Calculated properties

When Ba2FeVO5 (Cmmm) is calculated with r2SCAN+U, the calculated smallest valence-to-conduction band separation at the same k-point is 1.39 eV.

When Rb3Mn4F12 (Im-3m) is calculated with r2SCAN, the V/N is 15.0 Å^3/atom.

When CsCl-type CaTl (Pm-3m) is calculated with r2SCAN, the calculated band-gap energy is 0.00 eV.

When MnVAsO6 (P312) is calculated with r2SCAN+U, the V/N is 10.5 Å^3/atom.

When IrSbTe (P2_13) is calculated with r2SCAN+D4, the ρ is 11.06 g/cm³ and the formation energy with respect to competing phases is -99 meV/atom. In the lab, it shows a density of 11.2 g/cm³ (pyrite type, 298 K, ordered, X-ray density).

When MnVO4 (I41md) is calculated with r2SCAN+rVV10, the ρ is 4.97 g/cm³, the formation energy with respect to competing phases is 3 meV/atom, the cohesive energy (E_coh) is 5.69 eV atom⁻¹ and the density of states at the Fermi level is 0.01 per eV per atom.

We ran r2SCAN on BeHfF6 (Fm-3m) and found that its net magnetic moment μ is 0.00 μB per atom.

We ran PBEsol+U+V on CrRuCl6 (R3) (element: Ru) and found that its average Hubbard interaction ⟨U⟩ by the linear-response (LR) method is 4.98 eV, its average intersite interaction V with the ligands from linear-response theory is 0.53 eV and its d-orbital contribution to the valence band maximum from PBEsol+U+V is 31 %.